formula	space group	method	result
CsCeHg2Br8	P-1	r2SCAN+rVV10	Ce magnetic moment 1.01 Bohr magnetons
NbSe5	Cmcm	r2SCAN+rVV10	n(Nb 4d) per atom summed over filled states 4.1; occupied Nb 4d band center relative to the Fermi level -3.79 eV; n(Se 4p) per atom summed over filled states 4.1; occupied Se 4p band center relative to the Fermi level -4.12 eV
La5Sn2Ge2	Cmce	r2SCAN	magnetic polarization J 0.038 T; spin polarization ratio at the Fermi level -23 %
Mg6PtAg5	Cmmm	r2SCAN	E_f -0.33 eV per atom
TiW	Fd-3m	r2SCAN	n(Ti 3d) per atom summed over filled states 2.9; occupied Ti 3d band center relative to the Fermi level -1.53 eV; n(W 5d) per atom summed over filled states 5.1; occupied W 5d band center relative to the Fermi level -2.13 eV
Mg3Au4Zn	P4/mmm	r2SCAN	Fermi-level DOS including spin-orbit effects 0.25 per eV per atom
Ti2Co2Au	P4/mbm	r2SCAN	average Bader volume of Ti 9.6 Å3; average Bader volume of Co 14.5 Å3; average Bader volume of Au 20.6 Å3
Y4C7	P2_1/c	r2SCAN	electron DOS effective mass 1.9 m0; conduction-band effective DOS at room temperature 6.4e+19 cm⁻³; energy separation to the next conduction band 0.00 eV; effective mass of holes 0.75 m0; DOS effective mass m*_DOS (holes) 0.76 m0; effective valence band density of states (300 K) 1.6e+19 cm⁻³